Calculated properties

Formula  Symmetry  Theory  Magnetocrystalline anisotropy K [MJ/m³]  Anisotropy energy E_ani [meV per magnetic atom]
AlFe4Ti5  P4/mmm  r²SCAN+SOC  0.15  0.033